Calculated properties

formula; symmetry; system; functional; remark; result
PtSi; Pnma, No. 62; freestanding 1.12-nm-thick (100)-oriented thin film, 16-atomic-layer slab, Si-terminated on both sides, unrelaxed spacing of 0.96 Å to the subsurface Pt layer; PBEsol on rescaled r²SCAN geometries; not checked against measurements; "E − E_bulk per atom at 0 K 0.289 eV per atom; excess energy normalized by the nominal surface area at 0 K 1.74 J/m²"
RhSi; Pnma, No. 62; freestanding [010]-oriented nanowire, 1.06 nm in diameter,, Rh₁₀Si₁₀ per period, 20 atoms in total; r²SCAN; "not checked against measurements; partly reconstructed from the ideal cut"; "E − E_bulk per atom at 0 K 0.759 eV per atom; excess energy normalized by the nominal surface area at 0 K 2.36 J/m²"
CuAl2; I4/mcm; free-standing 0.65 nm diameter [001] nanowire, 11 atoms per repeat, as Al7Cu4; RPBE on rescaled r²SCAN geometries; "not checked against measurements; partly reconstructed from the ideal cut"; "formation energy per atom relative to the bulk compound at 0 K (chemical potential of excess atoms taken from copper metal) 0.664 eV per atom; E_excess/A_nominal at 0 K (surplus atoms vs. metallic Cu) 1.15 J/m²"
Co; P6₃/mmc, No. 194; freestanding [21̄1̄0]-oriented nanowire, 0.46 nm in diameter,, 4 atoms per unit cell; r²SCAN on rescaled PBEsol geometries; not checked against measurements; "E − E_bulk per atom at 0 K 1.530 eV per atom; excess energy normalized by the nominal surface area at 0 K 2.70 J/m²"
Nb; Im3̄m, No. 229; freestanding [110]-oriented nanowire, 0.83 nm in diameter,, 14 atoms per unit cell; RPBE on rescaled r²SCAN geometries; not checked against measurements; "E − E_bulk per atom at 0 K 1.187 eV per atom; excess energy normalized by the nominal surface area at 0 K 2.14 J/m²"
TiSi; Pnma; free-standing 0.54 nm thick (010) film, 3 atomic layers; RPBE on rescaled r²SCAN geometries; not checked against measurements; "E − E_bulk per atom at 0 K 0.592 eV per atom; excess energy normalized by the nominal surface area at 0 K 1.72 J/m²"
Au; Fm-3m; free-standing 0.47 nm diameter [100] nanowire, 4 atoms per repeat; RPBE on rescaled r²SCAN geometries; not checked against measurements; "E − E_bulk per atom at 0 K 0.903 eV per atom; excess energy normalized by the nominal surface area at 0 K 0.93 J/m²"
NiSi; Pnma; free-standing 0.83 nm thick (010) film, 5 atomic layers; r²SCAN; not checked against measurements; "E − E_bulk per atom at 0 K 0.360 eV per atom; excess energy normalized by the nominal surface area at 0 K 2.02 J/m²"
Cu; Fm-3m; free-standing 0.48 nm diameter [110] nanowire, 4 atoms per repeat; r²SCAN; not checked against measurements; "E − E_bulk per atom at 0 K 1.085 eV per atom; excess energy normalized by the nominal surface area at 0 K 1.83 J/m²"
AlRu; Pm3̄m, No. 221; freestanding [111]-oriented nanowire, 0.57 nm in diameter,, Al₅Ru₅ per period, 10 atoms in total; RPBE on rescaled r²SCAN geometries; not checked against measurements; "E − E_bulk per atom at 0 K 1.398 eV per atom; excess energy normalized by the nominal surface area at 0 K 2.35 J/m²"
AlNi; Pm3̄m, No. 221; freestanding [110]-oriented nanowire, 0.94 nm in diameter,, Al₁₂Ni₁₂ per period, 24 atoms in total; r²SCAN; not checked against measurements; "E − E_bulk per atom at 0 K 0.707 eV per atom; excess energy normalized by the nominal surface area at 0 K 2.27 J/m²"
AlRh; Pm3̄m, No. 221; freestanding 1.94-nm-thick (100)-oriented thin film, 13 atomic layers, symmetric Al termination; r²SCAN; "not checked against measurements; magnetic here, unlike the bulk, perhaps spuriously"; "formation energy per atom relative to the bulk compound at 0 K (chemical potential of excess atoms taken from aluminum metal) 0.143 eV per atom; E_excess/A_nominal at 0 K (surplus atoms vs. metallic Al) 1.68 J/m²"
AlTi; P4/mmm, No. 123; freestanding [001]-oriented nanowire, 0.78 nm in diameter,, indices of the four-atom cell, 12 atoms per repeat, as Al6Ti6; r²SCAN; "not checked against measurements; magnetic here, unlike the bulk, perhaps spuriously"; "E − E_bulk per atom at 0 K 1.106 eV per atom; excess energy normalized by the nominal surface area at 0 K 2.14 J/m²"
NZr; Fm3̄m, No. 225; freestanding 0.46-nm-thick (100)-oriented thin film, thickness of 2 atomic planes; PBEsol on rescaled r²SCAN geometries; not checked against measurements; "E − E_bulk per atom at 0 K 0.533 eV per atom; excess energy normalized by the nominal surface area at 0 K 1.65 J/m²"
AlIr; Pm3̄m, No. 221; freestanding [110]-oriented nanowire, 1.84 nm in diameter,, Al₄₂Ir₄₂ per period, 84 atoms in total; r²SCAN; not checked against measurements; "E − E_bulk per atom at 0 K 0.491 eV per atom; excess energy normalized by the nominal surface area at 0 K 2.70 J/m²"
NTi; Fm3̄m, No. 225; freestanding 0.64-nm-thick (100)-oriented thin film, thickness of 3 atomic planes; PBEsol on rescaled r²SCAN geometries; not checked against measurements; "E − E_bulk per atom at 0 K 0.271 eV per atom; excess energy normalized by the nominal surface area at 0 K 1.47 J/m²"